## a-Si3N4 (NH2 areal density = 4.3 nm⁻², NH areal density = 4.3 nm⁻²), etch step (*N)3Si(NH2) + HF(g) → (*N)3SiF + NH3(g) (HF replacing NH2, with a neighbouring group of the surface as the proton's relay), Si site with initial Si-N bond lengths of 1.72, 1.75, 1.77 and 1.77 Å, cleavage of the 1.72 Å bond, 1.16 nm² surface cell
r2SCAN+rVV10 results
remark: one patch of a glass that a learned potential made; one site of one small amorphous model; the surface is metastable, as it has a lower form
theoretical initial thin-slab band gap including surface states: 3.74 eV

## (100)-oriented silicon (2×1 surface, 1 NH2 + 1 H on each dimer, all NH2 on one side of the dimer row), etch step (*Si)2(*SiH)Si(NH2) + HF(g) + HF(g) → (*Si)2(*SiH)SiF + HF(g) + NH3(g) (HF replacing NH2, with a second HF as the proton's relay), 1.18 nm² supercell
r2SCAN+rVV10 results
remark: its k-points omit Γ, so the gap may be too wide; the saddle covers only a later part of the step
theoretical thin-slab energy gap at the reaction saddle point, taking surface states into account: 1.54 eV

## hydroxylated α-cristobalite SiO2(101) (4.9 OH/nm², single silanols), etch step (*O)2SiF2 + PF3(g) → (*O)SiF3 + *OPF2 (PF3 breaking the Si-O back bond; once the site has reacted with 1 HF), 1.63 nm² supercell
r2SCAN+rVV10 results
theoretical initial thin-slab band gap including surface states: 6.62 eV
theoretical thin-slab energy gap at the reaction saddle point, taking surface states into account: 5.20 eV
theoretical bandgap of the thin slab with surface states in the adsorbed-product configuration: 5.77 eV